GGA-PBEsol gives the Σ99 (771)[1-10] symmetric tilt grain boundary in rock-salt MgO (remark: not checked against measurements; a lower structure may exist; the work of separation may be too high; may not be converged; may depend on the cell's size) an interfacial work of separation of 2.14 J m-2.